{"compound": "tetragonal ZrAg₂Cs₂Te₄", "space_group": "No. 132", "method": "PBE", "magnetic moment [μB/atom]": 0.00}
{"compound": "monoclinic PrKSiSe₄", "space_group": "No. 4", "method": "r2SCAN", "formation energy [eV/atom]": -1.46}